Task: estimate the DD-r2SCAN result for Hf on Y's site in cubic Y2O3 [Ia-3] (on the Y site with 6 O neighbours at a mean 2.28 Å, net spin 1 μB at charge 0 and 0 μB at charge -1, in a metastable form at charge -1) (remark: a lower electronic state was found; the host also self-traps holes; such values missed their lab check).
Answer: free-to-bound emission linewidth at 0 K (hole capture in charge state -1) 0.50 eV

Q: What does HISS give for the hydrogen–titanium complex (Hᵢ–Ti_Hf) in m-hafnia (total spin moment of 0 μB in the -1 charge state and 1 μB in the -2 charge state, with a metastable structure in the -1 charge state) (remark: one charge is never the lowest (negative U); the pair isn't bound at some charges; the host also self-traps holes; such barriers missed their lab check, and real ones can be far lower)?
A: The classical barrier for hole capture at charge state -2 (configuration-coordinate diagram) is 2.36 eV and the hole capture barrier from Marcus theory (initial charge state -2) is 1.82 eV.